α-titanium, (10-10) plane strained biaxially by +1.2% by GFN1-xTB (tight binding) -> elastic strain energy 4.563 meV atom⁻¹, mean in-plane normal stress in the tension-positive convention 2.765 GPa
magnesium copper indium sulfide (MgCu2In2S5) (space group Cm, #8) by PBEsol (remark: doubtful: the gap is so narrow that the bands may be crossed or inverted) -> theoretical E_gap 0.11 eV
iron digermanide (space group Fmmm, #69) by optB86b-vdW+SOC -> net magnetic moment μ 0.00 μB per atom
SnGe12Si3 (space group P3m1, #156), (0001) plane strained biaxially by -3% by r²SCAN -> softest optical mode frequency at q = 0 (negative if unstable) 32.77 cm⁻¹
SnPbSeTe (space group P21/m, #11) by PBEsol -> theoretical E_gap 0.00 eV
intermetallic Mg2PtAg (space group P4/mmm, #123) by LDA+SOC -> N(E) within ~0.2 eV of E_F 0.353 states/eV per atom, ⟨v_F⟩ 7.624 10⁵ m/s
K2TeBr4 (space group I4/mmm, #139) by PET-MAD-S 1.6 (machine-learned potential) (remark: without LO-TO splitting) -> top zone-centre optical mode 160 cm⁻¹
scheelite lutetium niobate (space group I41/a, #88) by PET-OMAD-S (machine-learned potential) -> atomic volume 11.8 A^3/atom
Zn2PbSeS3 (space group Cm) by SCAN+rVV10 -> formation energy from the elements -0.54 eV/atom
intermetallic IrAgCuAl (space group F-43m, #216), lattice parameters set to IrPdCuAl values by HISS (remark: without LO-TO splitting) -> top zone-centre optical mode 312 cm⁻¹
intermetallic BaSrZn2In2 (space group P-3m1, #164) by SG4 -> softest optical mode frequency at q = 0 (negative if unstable) 58.30 cm⁻¹
InGaAsP (space group Cc) by r2SCAN+D3(BJ) -> formation energy from the elements -0.41 eV/atom